DFT results

With rev-vdW-DF2, we obtain for AlHI2 on the Al/Ni-terminated (110) surface of NiAl a shortest interfacial Al–Ni bond, adsorbate Al to surface Ni of 2.41 angstrom, a shortest adsorbate-surface Al-Al bond length of 2.84 angstrom, a shortest interfacial H–Ni bond, adsorbate H to surface Ni of 1.56 angstrom, a shortest interfacial I–Al bond, adsorbate I to surface Al of 3.25 angstrom, an intramolecular Al–H bond length of the adsorbed species of 1.86 angstrom and an intramolecular Al–I bond length of the adsorbed species of 2.57 angstrom.
Calculations on AlH3 on Ni(111) with rev-vdW-DF2 yield a shortest interfacial Al–Ni bond, adsorbate Al to surface Ni of 2.32 angstrom, a shortest interfacial H–Ni bond, adsorbate H to surface Ni of 1.60 angstrom and an intramolecular Al–H bond length of the adsorbed species of 1.77 angstrom.